DFT results

planar-constrained hexagonal h-GaN with 25% of the cations replaced by B, zero stress, one Ga$_{36}$B$_{12}$N$_{48}$ special quasirandom structure (SQS)
functional: r2SCAN+rVV10
remark: not checked against measurements
total energy relative to the wurtzite structure: 344.6 meV per formula unit

paratellurite (tellurium(IV) oxide), Te-site Ga, Δμ$_{i}$ = 0 for all elements, relative to the elemental phases
functional: rev-vdW-DF2 with HSE06 band edges
remark: not checked against measurements
formation energy for E$_{F}$ in the middle of the band gap: -1.25 eV
favoured charge state with the Fermi energy at the middle of the band gap: -1 e

dissociative attachment process e + ScO(OH) → O + Sc(OH)⁻ in the gas phase
functional: PBE0-D3(BJ)//ωB97X-D3(BJ)
remark: not checked against measurements
0 K thermochemical threshold energy: 6.03 eV

Σ7 (41-50)[0001] symmetric tilt grain boundary in hcp Ru
functional: RPBE
remark: the same calculation in r2SCAN missed its lab check
interfacial energy of the grain boundary: 1.870 J/m^2

amorphous HfO2 with 6.7 OH per nm², reaction O-H* + HfCp(NMe2)3 → O-Hf(C5H5)(NMe2)2* + HNMe2 (HfCp(NMe2)3 = (cyclopentadienyl)tris(dimethylamido)hafnium) at a full inhibitor layer of CF3COOH (bound by CF3COOH + OH* → C2O2F3* + H2O; 4.2 per nm²), 1.19 nm² cell
functional: ωB97M-V//r2SCAN+rVV10
remark: not checked against measurements; a surface atom is drawn up, over an unknown barrier; one patch of a glass that a learned potential made
adsorbed-product state energy with respect to the isolated reactants: -0.62 eV
ΔE$_{r}$ for non-interacting reactants going to non-interacting products: 0.04 eV

the reaction AlH2(acac)* → AlH2* + acac* on Al/Co-terminated CoAl(110), acac: acetylacetonate
functional: rev-vdW-DF2
remark: this method missed its lab check; a much lower path may exist
reaction barrier measured from the adsorbed reactant: 1.85 eV
apparent activation energy relative to the gas-phase reactant: -1.64 eV

gas-phase reaction Sb(OEt)3 + HF → SbF(OEt)2 + EtOH
functional: CCSD(T)//PBE0-D3(BJ)
remark: not checked against measurements; the reactants first form a complex; the barrier from the reactants' complex may be much higher
H$_{TS}$ − ΣH(separated reactants) at 298 K, one step: -7.1 kJ mol⁻¹

oxygen vacancy in amorphous In–Zn–O (In:Zn = 1:2), E$_{F}$ at CBM, ½O$_{2}$ as reference state, 156-atom structure no. 2
functional: HISS
remark: a learned potential made the glass; not checked against measurements; corrected for the glass's own relaxation
E$_{f}$ + E$_{m}$ (lowest formation energy, long-range migration barrier), q = +2: 3.68 eV

adsorbed C$_{2}$H$_{6}$ on Al/Rh-terminated RhAl(110)
functional: optB88-vdW//rev-vdW-DF2
remark: the same calculation in rev-vdW-DF2 missed its lab check
adsorption energy, with more negative values meaning stronger binding: -0.29 eV
formation energy (reference species: CH$_{4}$(g), H$_{2}$(g)): 0.42 eV

gaseous ZrMe⁻, triplet, anion of: methylzirconium
functional: ωB97X-D3(BJ)
r(Zr-C): 2.273 Å

alpha-aluminum(III) oxide (space group R$\bar{3}$c), Al-site Ce
functional: r2SCAN with HSE06 band edges
remark: less sure for a partly filled d or f shell; the host's gap may be too narrow; not checked against measurements
E(+1/0) - E$_{VBM}$: 4.24 eV
E$_{CBM}$ - E(+1/0): 3.87 eV

wurtzite AlN doped with 33.3% Er on the cation sites, zero stress, one Al$_{32}$Er$_{16}$N$_{48}$ special quasirandom structure (SQS)
functional: PBEsol
static relative permittivity ε$_{r}$ normal to c at constant strain: 10.33
static k value along c at fixed strain: 13.58